LDA run on Mg2CdZnO4 (R3m) finished: conduction-band effective mass = 0.26 m₀
PBEsol run on Cd4S2SeTe (Amm2) (remark: doubtful: the gap is so narrow that the bands may be inverted) finished: conduction-band effective mass = 0.06 m₀
sX-LDA run on InB3N4 (Pm) finished: conduction-band effective mass = 0.39 m₀
PBEsol run on Mg2Zn3CdO6 (P1) finished: conduction-band effective mass = 0.20 m₀
r2SCAN run on LaCuSnS3 (P2_1/m) (remark: doubtful: it relaxed to a cell whose proportions differ from the given one's by over 8%) finished: conduction-band effective mass = 0.95 m₀
PBEsol run on CaYAuTe3 (Cmcm) finished: conduction-band effective mass = 0.42 m₀
r2SCAN run on Cd2Be2S3Se (Pmm2) finished: conduction-band effective mass = 0.23 m₀
LDA run on Hf2S4BrCl3 (P1) finished: conduction-band effective mass = 2.42 m₀
PBEsol run on MgAg2SiSe4 (Pmn2_1) finished: conduction-band effective mass = 0.13 m₀
r²SCAN+D3(BJ)-ATM run on ZrSn2S3Se3 (P3m1) finished: conduction-band effective mass = 0.54 m₀
PBEsol run on CsRbNa2Cd2O4 (Cm) finished: conduction-band effective mass = 0.28 m₀
LDA run on Li2TlBiO4 (I-42m) finished: conduction-band effective mass = 0.84 m₀
PBEsol run on NaMgHgSb (F-43m) (remark: doubtful: the gap is so narrow that the bands may be inverted) finished: conduction-band effective mass = 0.15 m₀
r²SCAN+D3(BJ) run on VCdI4 (C2/m) finished: conduction-band effective mass = 0.47 m₀
OFR2 run on InAl3PSb3 (Pmm2) finished: conduction-band effective mass = 0.13 m₀
PBEsol run on Li2CdI4 (C2/m) finished: conduction-band effective mass = 0.30 m₀
MVS run on Ag2NaInI4 (P2/m) (remark: doubtful) finished: conduction-band effective mass = 0.35 m₀
r2SCAN run on SrSnS2 (Pm) (remark: doubtful: the gap is so narrow that the bands may be inverted) finished: conduction-band effective mass = 0.13 m₀
vdW-DF3-opt2 run on Mg2SCl2 (P-3m1) finished: conduction-band effective mass = 0.49 m₀
r2SCAN run on Rb5AgSOTe (P4mm) finished: conduction-band effective mass = 0.43 m₀
OFR2 run on BeGa2Te3Se (P1) (remark: doubtful) finished: conduction-band effective mass = 0.45 m₀
r2SCAN run on Hg2As3P (Pc) finished: conduction-band effective mass = 0.23 m₀
HSE06 run on NaRbKSb (F-43m) finished: conduction-band effective mass = 0.09 m₀
r2SCAN run on FrCs3Pt2H4 (Amm2) finished: conduction-band effective mass = 0.65 m₀